First-principles data

- (110)-oriented tetragonal Ti2VSn surface (P4/mmm), 9.3 Å film: r2SCAN meta-GGA work function 4.55 eV
- (110)-oriented cubic MgTaRuIr surface (F-43m), 11.0 Å film: r2SCAN meta-GGA work function 4.47 eV
- (110)-oriented tetragonal CaScSe2 surface (P4/mmm), 11.2 Å film: DFT (PBEsol) work function 2.71 eV
- (100)-oriented tetragonal ZrRhAu surface (I4mm), 8.5 Å film: r2SCAN+SOC work function 3.88 eV